Simulation summary

Pd5Au2Zn (I4/mmm) / r2SCAN / electric field gradient V_zz at Au: 8.89 ×10²¹ V/m² / Au-site field-gradient asymmetry parameter: 0.43 / unsigned quadrupole coupling constant (QCC) of Au: 118 MHz / highest NQR transition frequency for Au: 60.6 MHz
Bi4In2S9 (P-3c1), holes / HSE06 + SOC / maximum PF/τ at 600 K: 8.0 ×10¹⁰ W/(m K² s) / maximum PF/τ at 900 K: 12 ×10¹⁰ W/(m K² s)
Ba4Ag (No. 43) / r2SCAN / degree of transport spin polarisation: -24 %
TlFe(CO3)2 (No. 148) / r2SCAN + SOC / μ_orb of Fe (spins ∥ [0.53 1 −0.86]): 0.017 μ_B / μ_orb of Fe (spins ∥ [0.03 1 0.06]): 0.016 μ_B
RbLiHgF6 (No. 149) / r2SCAN / electric field gradient V_zz at Hg: 4.14 ×10²¹ V/m² / Hg-site field-gradient asymmetry parameter: 0.00 / unsigned quadrupole coupling constant (QCC) of Hg: 38.7 MHz / highest NQR transition frequency for Hg: 19.4 MHz
Bi2Se3 on HfNBr / r2SCAN+rVV10 with HSE06 band edges / conduction band offset ΔE_c (positive if lower in HfNBr): -1.459 eV
PtAg4Au7 (No. 2) / r2SCAN / electric field gradient V_zz at Pt: 3.47 ×10²¹ V/m² / Pt-site field-gradient asymmetry parameter: 0.19
Na3Cr2ZrS6 (C2/m) / HSE06 / calculated bandgap energy: 0.63 eV
SrY12Co6 (No. 204) / r2SCAN / energy span of the magnon dispersion: 353 meV
Ru3P2 (No. 164) / r2SCAN / minimum principal-axis bare plasma energy ħω_p,min: 4.85 eV / energy of the lowest-lying plasmon: 23.12 eV / bandwidth of hyperbolic dispersion: 0.00 eV
strontium orthostannate (Sr2SnO4) (No. 138), holes / r2SCAN + SOC (remark: The holes are so heavy that they may hop rather than move in bands, which the calculation assumes) / maximum PF/τ at 300 K: 12 ×10¹⁰ W/(m K² s) / maximum PF/τ at 600 K: 14 ×10¹⁰ W/(m K² s) / maximum PF/τ at 900 K: 15 ×10¹⁰ W/(m K² s)
LaCoRu2B2 (No. 65) / r2SCAN + SOC / magnetic anisotropy constant K: 0.071 MJ/m³ / magnetic anisotropy energy (MAE): 0.034 meV per magnetic atom
BiMgVO5 (No. 14), chromium on the magnesium site (Cr_Mg) / r2SCAN with HSE06 band edges (remark: further charges may be stable) / (1+/0) donor level below the conduction band: 0.73 eV
LaFeAsO (P4/nmm), (113) surface, ending in Fe2As1.5 (out of Fe2As2) over La, from the bulk band edges / HSE06 / surface ionization potential (IP): 4.29 eV
Fr2IrCl6 (No. 225) / r2SCAN+rVV10 shifted to the HSE06 gap / direct-transition absorption coefficient α(589 nm): 0.00 per μm / photovoltaic efficiency limit of a 0.5 μm film from direct optical transitions: 18.3 %
MgZn7O8 (Cm), Co on Mg's site, in the growth that favours it most / r2SCAN with HSE06 band edges / E_form (E_F at midgap): -0.06 eV